| crystal | space group | case | theory | remark | result |
|---|---|---|---|---|---|
| otherwise hydrogen-covered (000-1) face of 4H-SiC with bilayer steps | - | reaction BH3(g) → BH2* + H* (dissociative adsorption) at two neighbouring atoms of a step's edge (bare Si and bare Si), 2.62 nm² supercell | r2SCAN+rVV10 | not checked against measurements; a structure isn't fully relaxed; its electronic state is in doubt | product energy referenced to the separated reactants -2.57 eV |
| gaseous GeOI2 | - | name: diiodooxogermanium | ωB97M-V//ωB97X-D3(BJ) | - | I-centred 5p character of the orbital holding the additional electron in the structurally relaxed anion 38 %; Ge-centred 4s character of the orbital holding the additional electron in the structurally relaxed anion 22 %; O-centred 2p character of the orbital holding the additional electron in the structurally relaxed anion 20 %; Ge-centred 4p character of the orbital holding the additional electron in the structurally relaxed anion 16 %; excess-electron MO fraction outside the free atoms' occupied AO shells (optimized anion) 4 %; root-mean-square orbital radius r_rms of the excess electron (relaxed anion) 2.4 angstrom |
| a-InGaZnO4 obtained at a quenching rate of 270 K ps⁻¹ | - | random atom, defect-free | HSE06 ΔSCF on r2SCAN geometries | not checked against measurements; a learned potential made the glass | mean O 1s binding-energy shift of the 8 sites coordinated by 2 In and 1 Ga, referenced to the mean for O in the defect-free film -0.06 eV; O 1s ⟨ΔEb⟩ over the 3 sites with bonds to 2 In, 1 Ga and 1 Zn (zero at the mean O binding energy of the film without defects) 0.22 eV; mean O 1s binding-energy shift of the 3 sites coordinated by 2 In and 2 Zn, referenced to the mean for O in the defect-free film 0.28 eV; mean O 1s binding-energy shift of the 5 sites coordinated by 3 In and 1 Zn, referenced to the mean for O in the defect-free film -0.09 eV; mean O 1s binding-energy shift of the 5 sites coordinated by 1 In and 2 Ga, referenced to the mean for O in the defect-free film 0.45 eV; O 1s ⟨ΔEb⟩ over the 6 sites with bonds to 1 In, 1 Ga and 1 Zn (zero at the mean O binding energy of the film without defects) -0.05 eV |
| gas-phase dissociation CH2FCH=CH2⁺ → C2H3 + CH2F⁺ | - | parent molecule: 3-fluoropropene | ωB97M-V//ωB97X-D3(BJ) | not checked against measurements | fragmentation energy at 0 K 3.50 eV |
| Pt(111)/w-AlN(0001)/Pt(111) capacitor in short circuit | - | single-domain film of 10 cation layers, sharp interfaces, fcc Pt electrodes strained to the film lattice, layer 1 at the interface P points away from | r2SCAN+rVV10 | not checked against measurements; an electrode reconstructed | electronic density of states D(EF) in cation layer 1 0.0067 per eV per cation; electronic density of states D(EF) in cation layer 2 0.0012 per eV per cation; electronic density of states D(EF) in cation layer 3 0.00013 per eV per cation; electronic density of states D(EF) in cation layer 4 1.4e-05 per eV per cation; electronic density of states D(EF) in cation layer 5 4.9e-06 per eV per cation; electronic density of states D(EF) in cation layer 6 1.7e-05 per eV per cation |
| monoclinic HfO2 | P21/c, monoclinic | vanadium at the Hf position, spin state with total moment 1 μB for defect charge 0 and 2 μB for defect charge -1 | r2SCAN | from an extrapolated curve; such barriers missed their lab check, and real ones can be far lower | classical electron trapping barrier from configuration-coordinate potential energy curves, defect charge 0 before capture 0.50 eV |
| loss of one Br atom from adsorbed AlBr3 to the Mo(111) surface, leaving AlBr2* and Br* | - | - | r2SCAN+rVV10//rev-vdW-DF2 | the same calculation in rev-vdW-DF2 missed its lab check | energy barrier for the surface reaction from the adsorbed initial state 0.22 eV; transition-state level on the energy profile, with the gas-phase reactant as zero -4.41 eV |
| gas-phase dissociation Ir(MeCp)(cod)⁻ → Ir(cod)⁻ + MeCp | - | cod: 1,5-cyclooctadiene | ωB97M-V//ωB97X-D3(BJ) | not checked against measurements; the ion is at best metastable | fragmentation energy at 0 K 3.89 eV |